With LDA, we obtain for Be2BrCl3 in Cm (remark: doubtful: it includes the strain energy of another functional's geometry) an enthalpy of mixing ΔH_mix from the Ibam end members BeBr2 and BeCl2 of 2.206 meV/atom.